1. C$_8$H$_{10}$O$_8$ in P2$_1$/c: r2SCAN+rVV10 DOS effective mass m$_d$* of the conduction band 6.6 m₀, N$_c$ at room temperature 4.3e+20 cm^-3, CB1–CB2 separation 0.00 eV, m$_h$* 12 m₀, hole density-of-states effective mass 17 m₀, valence-band effective DOS at room temperature 1.7e+21 cm^-3
2. C$_{10}$H$_{13}$CuN$_3$O$_6$ in P-1: HSE06 calculated minimum direct band gap 3.60 eV